DFT results

At the HSE06-D3(BJ)//r²SCAN+rVV10 level, the ligand transfer O* + SF4 → O-SF3* + F*, which hands F to a top Co atom (originally bonded to 5 O) on bare CoO(100) (1.42 nm² cell) (remark: not checked against measurements; a higher saddle may lie on the way; a surface atom is also pulled from its site) shows an activation barrier relative to the adsorbed state of 1.44 eV.
At the r²SCAN-D4//ωB97X-D3(BJ) level, the splitting of a free LaBr3 molecule into neutral LaBr2 and Br fragments (remark: not checked against measurements) shows a bond dissociation energy at 0 K of 4.67 eV.
At the RPBE//rev-vdW-DF2 level, the reaction Ni(EtCp)2* → Ni(cyclo[C(CHCH3)CHCHCHCH])(EtCp)* + H* on Al/Ni-terminated NiAl(110) shows a transition-state energy relative to the gas-phase reactant of 1.39 eV.
According to r²SCAN, an O atom (bonded to 2 In, 1 Ga and 1 Zn; 2.94 Å from the defect) at an O vacancy (charge 0; the missing O was bonded to 2 In and 1 Zn; nearest metals In at 1.8 Å, Zn at 2.2 Å, In at 2.5 Å, Ga at 3.3 Å and In at 3.6 Å) in low-density amorphous structure of InGaZnO4 at 4.75 grams per cubic centimetre (remark: such values missed their lab check; a learned potential made the glass; includes a lasting rearrangement of the glass) has a ¹⁷O quadrupole coupling constant (C_Q) of 3.16 MHz and an EFG asymmetry parameter η of 0.12.
According to LDA, wurtzite Al0.67Sc0.33N with Gd on 8.33% of the cation sites (stress-free, one quasi-random Al28Sc16Gd4N48 cell) (remark: not checked against measurements) has an a-axis lattice constant of 3.308 angstrom and a unit-cell dimension along the c axis of 4.960 angstrom.
According to CCSD(T)-corrected RPA+rSE//r²SCAN+rVV10, acetylacetone (enol) adsorbed on amorphous SiO2 with 4.1 Si-CH3 per nm² (non-dissociative adsorption, θ = 0.69 nm⁻²) (remark: not checked against measurements; the cluster correction is less sure than usual; one small patch, and a learned potential made the glass; at best metastable, as a reacted form is lower in r2SCAN+rVV10) has an adsorbate binding energy Eb (more negative = stronger binding) of -0.61 eV.
According to r²SCAN, oxygen-site silicon (Si_O) in cubic SrTiO3 (space group Pm-3m, No. 221) (remark: the perfect host is probably unstable at 0 K) has a shortest Si–O bond length, q = +6 of 1.62 angstrom, an off-center displacement of Si (charge state +6) of 1.71 angstrom, a shortest Si–O bond length, q = +4 of 1.67 angstrom, an off-center displacement of Si (charge state +4) of 0.92 angstrom, a shortest Si–O bond length, q = +2 of 1.71 angstrom and an off-center displacement of Si (charge state +2) of 0.79 angstrom.
According to rev-vdW-DF2, one Hf dopant at a first-layer Ru lattice site of the Ru(0001) slab has a Hf height above the topmost atoms of the clean surface of 0.32 angstrom, a Δr(Hf) relative to the lattice site of 0.32 angstrom, a distance between Hf and the closest Ru atom of 2.78 angstrom, a Bader charge of the hafnium atom of 1.34 e and a maximum relaxation distance of any host atom of 0.06 angstrom.
According to transition-state theory on r²SCAN+rVV10, the etch step (*Ge)2(*GeCl)SiCl → the surface without it + SiCl2(g) (SiCl2 leaving, with its neighbour's Cl) on Si0.5Ge0.5(100)-(2×1):Cl (one Cl per dimer atom) (at the Si that starts bonded to Cl at 2.04, Ge at 2.38, Ge at 2.39 and Ge at 2.46 Å, whose 2.39 Å bond breaks, whose 2.38 Å bond breaks, whose 2.46 Å bond breaks, 1.22 nm² cell) (remark: this method missed its lab check on barriers; for the first to leave a perfect terrace; one random arrangement of the alloy; the products lie above the transition state) has a log₁₀[k(25 °C)/s⁻¹] for the barrier-crossing step of -47.1, a log₁₀[k(250 °C)/s⁻¹] for the barrier-crossing step of -20.6 and a log₁₀[k(600 °C)/s⁻¹] for the barrier-crossing step of -6.4.
According to PBE0-D3(BJ)/SMD//B3LYP-D4, Hf–O bond cleavage in Hf(OH)3-OHf(OH)3 (a cluster model of HfO2) by HF2⁻ in aqueous solution (1 further explicit water, etchant at 1 mol/L, a path on which the metal first binds the new group) (remark: this method missed its lab check; includes the metal's uptake of water; the metal may hold too few waters; with so few waters the separated reactants lie too high, so the etchant seems too reactive; forms with a further bridge, which can be much lower, were left out) has a G_rel of the 4th TS (Hf–O bond-breaking step, 25 °C, separated reactants as reference) of -61.6 kJ/mol and a Gibbs free energy change from the separated reactants to the product complex at 25 °C of -76.4 kJ/mol.
According to optB88-vdW//PBE0-D3(BJ), the gas-phase reaction CH3C(O)CHCO → CH3C(CH)O + CO (remark: not checked against measurements; a ground state's spin is unsure) has a heat of reaction, ΔH, at 298 K of 336.8 kJ/mol.
At the rev-vdW-DF2 level, the splitting of surface-bound BH into boron and hydrogen adatoms on the (110) face of molybdenum precovered with 8.9 chlorine atoms per square nanometer (in-plane cell area 1.12 nm²) (remark: not checked against measurements; the surface itself rearranges; the layer rearranges into a higher form than its reference, and a lower one may exist; an adsorbed atom has sunk below the surface) shows a reaction energy relative to isolated adsorbed species, without coadsorbate interactions of 0.39 eV.
At the PBEsol + Boltzmann transport with a constant mean free path level, cubic LaH2 (DFT-r2SCAN optimised crystal structure) (remark: the same calculation in r2SCAN missed its lab check) shows a 295 K Hall concentration (unsigned, from the mean Hall coefficient) of 36.5 ×10²² cm⁻³ and a carrier Hall mobility normalised to a mean free path of 1 nm at 295 K of 0.0990 cm2/V·s.
At the DD-PBE0 on r²SCAN+rVV10 geometries level, rutile TiO2 with 1 Al for Ti and 1 F for O in 16 formula units (lowest arrangement found, stress-free, space group Cm) (remark: not checked against measurements) shows a calculated band gap Eg of 3.17 eV.
At the PBEsol level, H on O's site in a stack of amorphous HfO2 between TaN(001) electrodes with 4.8 more O per nm² (1.9 angstrom from the electrode's outer atomic plane at interface no. 1, bonding partners 2 Hf and 1 Ta, 8.0×10¹³ per square centimetre) (remark: one site in one model; the defect moves or rebonds away from this site; not checked against measurements) shows a formation energy at the metal gate Fermi level, chemical potentials from H2 and O2 molecules of 3.67 eV.
According to r²SCAN, an O atom (bonded to 1 In and 2 Ga at 1.83 to 2.06 Å) in In-Ga-Zn oxide (amorphous, 2:2:1 metal atomic ratio) (sample 4, generated by quenching, no defect introduced) (remark: such values missed their lab check; a learned potential made the glass) has a ¹⁷O quadrupole coupling constant (C_Q) of 5.41 MHz and an EFG asymmetry parameter η of 0.43.